Simulation summary

orthorhombic Co2NiCu (Imm2), +2.4% shear deformation between [100] and [010] by MACE-MPA-0 (machine-learned potential) → elastic strain energy 1.281 meV atom⁻¹, shear stress τ 1.528 GPa
trigonal ZrTa5C6 (P-3m1), under biaxial strain of -3% in the (0001) plane by PET-OMat-S (machine-learned potential) → elastic strain energy 36.80 meV atom⁻¹, average in-plane normal stress (+ tensile, − compressive) -18.01 GPa
B2 ScAg (Pm-3m) by DFT-PBEsol → DOS near EF (about ±0.2 eV) 0.841 states/eV per atom, average Fermi velocity 4.430 10⁵ m/s, Voigt–Reuss–Hill shear modulus 30.71 GPa, E_VRH 82.91 GPa, elastic constant C11 112.9 GPa, elastic constant C12 81.80 GPa
Al2B2N3P (Pmm2) by rev-vdW-DF2 → electron band mass 0.45 m_e
tetragonal Cd4SnSiO8 (I-4), +1.5% axial strain in the [001] direction by DFT-PBEsol → elastic strain energy 0.264 meV atom⁻¹, uniaxial stress (+ tensile, − compressive) 0.649 GPa
tetragonal sodium orthovanadate (Na3VO4) (I-42m) by DFT-r2SCAN → electron band mass 2.40 m_e
trigonal MoSnTe4 (P3m1) by vdW-DF-cx → DOS near EF (about ±0.2 eV) 0.639 states/eV per atom
InAlSb2 (Amm2) by PW91 (remark: doubtful: it relaxed to a cell whose proportions differ from the given one's by over 8%) → formation energy from the elements 0.0 eV atom⁻¹